First-principles data

Within DLPNO-CCSD(T)/CBS//B3LYP-D4 plus ωB97M-V/SMD solvation, aqueous-phase Si–P bond scission in the cluster model Si(OH)3–PH2 of P-doped Si, etchant HF2⁻ (microsolvated by 3 extra waters, 1 mol/L etchant, associative route) (remark: this method missed its lab check) is found to have a free energy of the product complex with respect to the isolated reactants at 25 °C of -83.6 kJ mol⁻¹.
Within r2SCAN+rVV10 on rescaled rev-vdW-DF2 geometries, substitutional W at the Si site 5.0 Å below the Si/Ti-terminated TiSi(210) surface (a > c > b) (remark: the same calculation in rev-vdW-DF2 missed its lab check on pure metals) is found to have a W-for-Si substitution energy vs. solid tungsten and silicon of 3.41 eV.
Within HSE06 on r2SCAN geometries, an O atom (bonded to 4 Zn; 2.70 Å from the defect) at interstitial H (charge +1; as a hydroxyl; nearest metals Zn at 2.3 Å, Zn at 2.5 Å, Zn at 2.5 Å, Zn at 2.6 Å and Zn at 2.7 Å) in amorphous Ga-Zn oxide (Ga:Zn = 1:5) (remark: such values missed their lab check; a learned potential made the glass) is found to have a C_Q (e²qQ/h) of ¹⁷O of -1.14 MHz.
Within HSE06 on r2SCAN geometries, an H atom (of a hydroxyl; nearest O at 0.978 and 1.93 Å; its O has Ga at 2.12 Å (which has 4 O), In at 2.15 Å (6 O), In at 2.24 Å (6 O)) at an O vacancy holding two H (charge +2; as one H on metal and a hydroxyl; the missing O was bonded to 2 In and 2 Ga; nearest metals Ga at 2.0 Å, In at 2.3 Å, Ga at 2.3 Å, In at 3.0 Å and In at 3.3 Å) in amorphous indium gallium oxide with an atomic In:Ga ratio of 1:1 (remark: such values missed their lab check, which had only other elements; a learned potential made the glass) is found to have a ²H quadrupole coupling C_Q (eQV_zz/h) of 0.255 MHz and a ηQ of 0.01.
An O atom (bonded to 3 In; 2.58 Å from the defect) at interstitial H (charge -1; as H on metal; nearest metals In at 1.9 Å, In at 2.0 Å, In at 2.7 Å, In at 2.9 Å and In at 3.5 Å) in amorphous phase of In-Ga-Zn-O with 4:1:1 cation stoichiometry was studied in HSE06 on r2SCAN geometries (remark: such values missed their lab check; a learned potential made the glass; usually not the lowest form at this charge), where its C_Q (e²qQ/h) of ¹⁷O equals 5.72 MHz.
Ruddlesden-Popper Sr4Ti3O10 with 1 K for Sr and 1 Ta for Ti in 2 formula units (lowest arrangement found, stress-free, space group C2, the ideal Ruddlesden-Popper cell's axes a ≤ b) was studied in r2SCAN+rVV10 (remark: this method missed its lab check), where its polar soft-mode frequency ωSM along a equals 133 cm⁻¹, its wavenumber of the soft transverse optical phonon polarised along b equals 133 cm⁻¹, its soft-mode frequency along the c axis equals 240 cm⁻¹, its soft-mode share of the a-axis lattice permittivity equals 0.50, its relative weight of the soft mode in the phonon part of the permittivity (E ∥ b) equals 0.33 and its soft-mode fraction of the ionic dielectric tensor component ε_ion,cc equals 0.12.
The Ga_Si–Sn_Si complex in diamond cubic Si (Fd-3m, #227) (ground-state configuration in each charge state) was studied in HSE06, where its V_rel (q = +1, EF = VBM) equals 15.3 Å^3, its relaxation volume at charge +1, Fermi level at the bottom of the conduction band equals 12.5 Å^3, its change in formation energy per unit tensile biaxial strain in the (001) plane for charge state +1 with the Fermi level at the valence band maximum equals -118 meV/%, its strain sensitivity of the defect formation energy under [110] uniaxial tensile stress, signed minimum over orientations (q = +1, Fermi level at VBM) equals -107 meV/% and its formation energy change per unit tensile strain under [110] uniaxial stress, highest value over orientations, q = +1, EF at the valence band maximum equals -4 meV/%.
Within LAK on r2SCAN geometries, a Zn atom (bonded to 4 O; 2.90 Å from the defect) at an O vacancy holding two H (charge +2; as one H on metal and a hydroxyl; the missing O was bonded to 2 Ga and 1 Zn; nearest metals Ga at 1.5 Å, Zn at 2.4 Å, Ga at 2.5 Å, Zn at 3.1 Å and Zn at 3.3 Å) in amorphous gallium zinc oxide with an atomic Ga:Zn ratio of 1:1 (remark: such values missed their lab check; a learned potential made the glass) is found to have a ⁶⁷Zn quadrupolar coupling constant C_Q of 21.3 MHz.
diffusion of Ru through the fcc Cu lattice was studied in RPBE (remark: the same calculation in r2SCAN missed its lab check), where its Q = E_f + Em (E_f = 0 if no defect must form) equals 2.20 eV.
Within RPBE//rev-vdW-DF2, an adlayer of atomic Ni on Ni/Si-terminated NiSi(010) (axes b < a < c) (1.16 nm² surface supercell) (remark: not checked against measurements; the surface itself rearranges; may be far too high, as forms that rebuild the surface were set aside) is found to have an E_f per adsorbate at 17.3 nm⁻² (average, referenced to bulk Ni) of -0.11 eV.
Within HISS, a Ga-site vacancy close to the Al2O3/In0.5Ga0.5As(001) interface (As-terminated substrate) (5.4 Å deep in In0.5Ga0.5As, measured from interface 1 (upper As-terminated (001) face of In0.5Ga0.5As against Al2O3), 4 As neighbours) (remark: one site in one model; the defect moves or rebonds away from this site; not converged with the cell's size; the same calculation in HSE06 missed its lab check) is found to have a Hubbard U of the defect level, U_eff, with q = +1 as the middle charge state of 1.23 eV, a Hubbard U of the defect level, U_eff, with q = 0 as the middle charge state of -0.50 eV and a Hubbard U of the defect level, U_eff, with q = -1 as the middle charge state of 0.16 eV.
Within binary-encounter-Bethe (BEB) theory on Hartree-Fock orbitals with an ωB97M-V threshold, gaseous BCl2(NC4H8) (name: dichloro(pyrrolidino)borane) (remark: this method missed its lab check) is found to have a total electron ionization (EI) cross-section maximum of 19.0 Å².
Within r2SCAN on r2SCAN+rVV10 geometries, the reaction Hf-O + H2S → Hf-SH + H-O of one molecule with one Hf-O bond in HfSiO4 glass (scission of one 1.97 Å bond chosen for its low-energy product, with 6 O around the attacked hafnium and 2 Hf subtending 107° at the leaving oxygen) (remark: barely checked against measurements; a learned potential made the glass; other bonds change too; probably about 0.2 eV too low, to judge by coupled cluster on molecules; the search is unsure in glasses with a metal; the attacked bond doesn't fully break) is found to have an energy of the transition state with respect to the separated reactants (free molecule and glass) of 0.25 eV.
An N atom (bonded to 2 C and Hf) of intact adsorbed HfCp(NMe2)3 on clean (-111) face of HfO2 in the monoclinic phase (at a coverage of 0.76/nm²) was studied in HSE06 ΔSCF on r2SCAN+rVV10 geometries (remark: not checked against measurements), where its core-level N 1s binding-energy shift relative to N bonded to 2 C and Hf in gaseous HfCp(NMe2)3, a mean over 3 such atoms equals -0.42 eV.
The reaction O-AlEt2* + O3 → O-AlEt(OOOEt)* (oxidant's insertion; following O-H* + AlEt3 → O-AlEt2* + C2H6; the grafted Al is bonded to one O and one OH of the surface) on α-cristobalite SiO2(101) surface with a single-silanol density of 4.9 nm⁻² (surface cell area 1.63 nm²) was studied in transition-state theory on HSE06-D3(BJ)//r2SCAN+rVV10 (remark: not checked against measurements; a barrierless path may exist; a lower path may exist; a spin crossing wasn't calculated; an electron probably moves on adsorption; its electronic state is in doubt; one determinant describes ozone poorly; the surface has already gained unpaired spins), where its log10 of the rate coefficient in s⁻¹ for crossing the barrier out of the adsorbed state at 100 °C equals 10.0, its log10 of the rate coefficient in s⁻¹ for crossing the barrier out of the adsorbed state at 200 °C equals 10.5, its log10 of the rate coefficient in s⁻¹ for crossing the barrier out of the adsorbed state at 300 °C equals 10.8 and its log10 of the rate coefficient in s⁻¹ for crossing the barrier out of the adsorbed state at 400 °C equals 11.0.
A Ga atom (bonded to 4 O; 4.00 Å from the defect) at an O vacancy (charge +2; the missing O was bonded to 3 Ga; nearest metals Ga at 1.7 Å, Ga at 2.3 Å, Ga at 2.3 Å, Ga at 3.4 Å and Ga at 3.6 Å) in amorphous In-Ga-Zn oxide (In:Ga:Zn = 1:4:1) was studied in r2SCAN (remark: not checked against measurements; a learned potential made the glass; without the cell's charged background, about 0.2 eV higher per unit of positive charge; with the core hole its sign may differ), where its Ga 1s binding energy shift without final-state effects, relative to the Ga average in the defect-free film equals 0.09 eV and its ΔEB(Ga 1s, initial state) with respect to the same site in the defect-free cell equals 0.06 eV.
Within r2SCAN+rVV10, the removal of one surface atom as Mo(g) on clean Mo(211) surface after uptake of 8.3 Br atoms/nm² (surface unit cell of 0.97 nm²) (remark: not checked against measurements; an upper bound) is found to have an energy of removal at the most favourable site found, using surface ligands where any are needed of 6.92 eV.
Within HSE06, Tc_In in cubic In2O3 (In site type: 6 × O at mean 2.19 Å, spin polarization 1 μB at q = +3 and 2 μB at q = +2) (remark: such values missed their lab check) is found to have a Franck–Condon shift dFC in charge state +3, from the geometry of charge state +2 of 0.95 eV, a Huang–Rhys factor in charge state +3, starting from the geometry of charge state +2 of 23, an effective phonon frequency ħΩ for charge state +3 in the +3/+2 configuration coordinate diagram of 36 meV, a Franck–Condon shift dFC in charge state +2, from the geometry of charge state +3 of 1.03 eV, a Huang–Rhys factor in charge state +2, starting from the geometry of charge state +3 of 27 and an effective phonon frequency ħΩ for charge state +2 in the +3/+2 configuration coordinate diagram of 35 meV.
Vacancy-mediated migration of gold in vanadium nitride (VN) (P-6m2, #187) (N-site substitutional–vacancy pair, vacancy also on the N site) was studied in r2SCAN, where its Bader charge of Au in the lowest-energy configuration equals -1.03 e, its magnetic moment of Au in the lowest-energy state equals 0 Bohr magnetons, its relaxation volume in the lowest-energy state equals 18.5 Å^3, its shortest Au–V interatomic distance in the most stable configuration equals 2.24 Å and its shortest Au–N interatomic distance in the most stable configuration equals 2.87 Å.
A C atom (in C6H18HfN3; bonded to 3 H and N; one of 6 alike) of the adsorbed product of the step N-H* + Hf(NMe2)4 → N-Hf(NMe2)3* + HNMe2 on GaN(10-10), with one NH2 on each top Ga and one H on each top N (coverage 1.01 per nm²) was studied in r2SCAN ΔSCF on r2SCAN+rVV10 geometries (remark: not checked against measurements; the product may have lower forms), where its C 1s core-level shift (CLS) vs. C bonded to 3 H and N in gas-phase TDMAH, averaged over 8 such atoms equals -1.53 eV, its initial-state part of the C 1s shift relative to C bonded to 3 H and N in gaseous Hf(NMe2)4, a mean over 8 such atoms equals -0.51 eV and its ΔEFS(C 1s) vs. ⟨C(3 H, N)⟩ over 8 atoms in Hf(NMe2)4(g) equals -1.02 eV.
Fe_Al in wurtzite AlN (P6_3mc, #186) (charge -1, spin 2, about Cs symmetry, nucleus: Al with 4 N at 1.84 to 1.91 Å, 3.11 Å from the atom with the most spin, mean of 2 alike) was studied in r2SCAN on HSE06 geometries (remark: the isotropic part lacks core polarization), where its isotropic hyperfine parameter a for ²⁷Al equals 2.18 MHz and its b(²⁷Al) = (A∥ − A_iso)/2 equals 0.57 MHz.
Within rev-vdW-DF2, Al(N(CH3)2)(iPr-amd) adsorbed on Al/Cu-terminated η2-CuAl(001) (axes b < c < a) (iPr-amd: N,N'-diisopropylacetamidinate) is found to have a Bader net charge Q_ads of 0.26 e, a Δφ on adsorption at 1.48 nm² per adsorbate of -1.28 eV and a highest unscaled harmonic adsorbate frequency ω_max of 3062 cm⁻¹.
gaseous CrO2(OH)(OtBu) (name: (tert-butoxo)(hydroxo)dioxochromium) was studied in binary-encounter-Bethe (BEB) theory on G0W0 levels//ωB97X-D3(BJ) (remark: not checked against measurements), where its total electron ionization (EI) cross-section maximum equals 21.1 Å² and its electron energy at the peak of the ionisation cross section equals 87 eV.
Within HSE06, the Li_Ga–H_i complex in beta-Ga2O3 (charge +1, spin 1, on the Ga site with 4 O at a mean 1.84 Å, about Cs symmetry, nucleus: Li with 4 O at 1.84 to 1.96 Å and 1 H at 2.11 Å, part of the defect, 1.88 Å from the atom with the most spin) is found to have an A(⁷Li) principal value (smallest in magnitude) of -0.50 MHz, an A(⁷Li) principal value (middle in magnitude) of -4.11 MHz and a largest-magnitude principal value of the ⁷Li hyperfine tensor of -6.11 MHz.
the aqueous oxidation of the Si-Si bond of Si(OH)-Si at a corner of a ten-atom cage cut from silicon and capped with H, as on a (111) face (a cluster model of silicon) by ClO⁻ (3 further explicit waters, etchant at 1 mol/L, one-step oxidation) was studied in PBE0-D3(BJ)/SMD//B3LYP-D4 (remark: this method missed its lab check; the change with temperature is unreliable; only the oxidant's O transfer was searched, and its Cl transfer may be much faster), where its log10 of the Eyring rate constant per bond (s⁻¹) at 80 °C and 1 M etchant equals 4.8.
Be migration by the vacancy mechanism in NbC (Fm-3m) (on Nb's site, paired with a vacancy of Nb, rich limits set by the pure elements or spontaneous vacancies, ignoring other compounds) was studied in optB86b-vdW on r2SCAN geometries (remark: the same calculation in r2SCAN missed its lab check; diffusion in real samples may be far faster), where its Nb-rich activation energy for diffusion via equilibrium vacancies equals 6.81 eV and its C-rich activation energy for diffusion via equilibrium vacancies equals 6.69 eV.
Within ωB97M-V//ωB97X-D3(BJ), the gas-phase dissociation YCl2(OSiMe3)⁺ → YCl2 + OSiMe3⁺ (rearranged) (remark: not checked against measurements) is found to have an E_diss at 0 K of 2.60 eV.
Within RPBE//rev-vdW-DF2, the reaction Al(CH3)3* → Al(CH3)2* + CH3* on Al/Co-terminated CoAl(110) precovered with 6.6 CH3 per nm² (0.91 nm² cell) (remark: the layer rearranges into a higher form than its reference, and a lower one may exist; an adsorbed state may be short-lived; only an estimate, as no saddle converged; DFT didn't follow the whole path) is found to have a reverse barrier height, Eb,rev, from products at infinite separation on the surface of 1.89 eV.
a near-interface V_O–H complex for SiO2 on polar-face 4H-SiC (0.7 Å into a-SiO2 from interface 2 (a-SiO2 on C-face (000-1) 4H-SiC)) was studied in r2SCAN (remark: one site in one model; this method missed its lab check), where its C-H bond length, charge state 0 equals 1.098 Å, its harmonic wavenumber of the C-H stretching vibration for charge state 0 equals 3029 cm⁻¹, its fundamental C-H stretch frequency (anharmonic), charge state 0 equals 2912 cm⁻¹, its harmonic ω(C-D) at charge state 0 equals 2224 cm⁻¹ and its anharmonic C–D stretching-mode wavenumber (q = 0) equals 2161 cm⁻¹.
Hf_Ta in Ta (Im-3m, #229) was studied in RPBE on r2SCAN geometries (remark: not checked against measurements), where its heat of solution of Hf from bulk hafnium equals 0.44 eV.
Within HSE06, a Si atom (bonded to 3 N at 1.73 to 1.77 Å and 1 Si at 2.63 Å; 1.3 Å from the defect's centre; 3.3 Å into the amorphous Si3N4 from the interface at the N face (000-1) of GaN) at an N vacancy (charge -1; 4.0 Å into the amorphous Si3N4 from the interface at the N face (000-1) of GaN) in a stack of Si3N4/GaN stack with interfaces on the polar GaN faces (remark: one small model of the interface; a bond of the stack has broken) is found to have a ground-state IAO charge of Si of 0.98 e.
Within r2SCAN on HSE06 geometries, Fe_Ti in rutile TiO2 (charge -1, spin 5/2, about D2h symmetry, nucleus: O with 3 Ti at 1.95 to 1.98 Å, 4.52 Å from the atom with the most spin, mean of 2 alike) is found to have a quadrupolar coupling constant χ of oxygen-17 of 1.30 MHz and a net unpaired spin inside the atomic Voronoi polyhedron of 0.004 electrons.